Calculations on diffusion of the interstitial B along the coincidence interface of C54 TiSi2(001) with Si-terminated 3C-SiC(111) (lattice-matched with 3:7 surface cells at a relative rotation of 10.7°, SiC lattice strained 1.6% and 1%, lattice parameters ordered a < b < c) with DFT-PBEsol (remark: the same calculation in r2SCAN missed its lab check; an idealized interface) yield a segregation energy from the same defect in bulk TiSi2 (negative if bound) of -0.39 eV.
Calculations on diffusion of the pair of substitutional Sb and a vacancy on Si sites along the (011) twin boundary in C54 TiSi2 (a < b < c) with RPBE (remark: not checked against measurements) yield a segregation energy from the same defect in bulk TiSi2 (negative if bound) of -0.97 eV.
With DFT-PBEsol, we obtain for diffusion of the interstitial H along the coherent interface of C54 TiSi2(001) with O-terminated α-quartz SiO2(0001) (lattice-matched with 1:1 surface cells at a relative rotation of 0.1°, SiO2 lattice strained -2.9% and -3.4%, lattice parameters ordered a < b < c) (remark: the same calculation in r2SCAN missed its lab check; an idealized interface) a segregation energy from the same defect in bulk TiSi2 (negative if bound) of -0.39 eV.